Within r2SCAN, BaPbF4 (space group #123) is found to have a density of 6.29 g/cm³, an energy above competing phases of 7 meV/atom and a cohesive energy of 4.76 eV/atom.
TbMgNi4H4 (space group Pmn21) was studied in r2SCAN, where its density equals 7.29 g/cm³, its energy above competing phases equals 58 meV/atom and its states at Fermi level equals 0.19 per eV per atom.
Within r2SCAN, VAs2 (space group #12) is found to have a density of 6.94 g/cm³, an energy above competing phases of 7 meV/atom, a cohesive energy of 3.90 eV/atom and a states at Fermi level of 0.13 per eV per atom.
LiZn2 (space group #141) was studied in r2SCAN, where its density equals 5.52 g/cm³, its energy above competing phases equals 47 meV/atom, its cohesive energy equals 1.66 eV/atom and its states at Fermi level equals 0.22 per eV per atom.
Within r²SCAN+rVV10, SbTeI (space group #12) is found to have a density of 5.83 g/cm³, an energy above competing phases of -27 meV/atom and a cohesive energy of 2.51 eV/atom. Measurements on SbTeI (orthorhombic) find a density of 5.96 g/cm³ (X-ray density).
Within r²SCAN+rVV10, RuAsSe (space group P21/c) is found to have a density of 8.07 g/cm³ and a cohesive energy of 4.65 eV/atom. Experiment gives it a density of 8.11 g/cm³ (arsenopyrite type, 298 K, X-ray density).
BaSrCaSeO6 (space group #216) was studied in r2SCAN, where its density equals 5.48 g/cm³, its energy above competing phases equals 10 meV/atom and its cohesive energy equals 4.92 eV/atom.
Mg2Ti4C3O3 (space group #12) was studied in r2SCAN, where its density equals 4.56 g/cm³, its energy above competing phases equals 12 meV/atom, its cohesive energy equals 6.44 eV/atom and its states at Fermi level equals 0.20 per eV per atom.
Within r2SCAN, MgRhAs (space group F-43m) is found to have a density of 6.41 g/cm³, an energy above competing phases of 231 meV/atom, a cohesive energy of 3.82 eV/atom and a states at Fermi level of 0.62 per eV per atom.
Within r²SCAN+U, LiCoO2 (space group #160) (spin polarization neglected) is found to have a density of 4.83 g/cm³. When LiCoO2 (layered, R-3m) is measured, the density is 5.1 g/cm³ (theoretical density).
Within r²SCAN+rVV10, BaTeI (space group #129) is found to have a density of 5.64 g/cm³, a cohesive energy of 3.79 eV/atom and a states at Fermi level of 0.172 per eV per atom.
Within r2SCAN, KBiTi2O6 (space group #146) is found to have a density of 5.90 g/cm³ and a cohesive energy of 5.60 eV/atom. As measured, K0.5Bi0.5TiO3 (alloy, tetragonal, P4mm) has a density of 5.77 g/cm³ (ceramic, 298 K, X-ray density, powder XRD Rietveld).
Within r²SCAN+rVV10, CdIn4Br6 (space group #155) is found to have a density of 4.50 g/cm³ and a cohesive energy of 2.61 eV/atom.
Within LDA, PdGaSi (space group F-43m) is found to have a density of 7.06 g/cm³ and a states at Fermi level of 0.28 per eV per atom.
Ta7Ga (space group #229) was studied in r2SCAN, where its density equals 15.76 g/cm³, its energy above competing phases equals 69 meV/atom, its cohesive energy equals 7.37 eV/atom and its states at Fermi level equals 0.94 per eV per atom.
Within r2SCAN, NbRu2Zn (space group #225) is found to have a density of 10.32 g/cm³, a cohesive energy of 5.45 eV/atom and a states at Fermi level of 0.821 per eV per atom.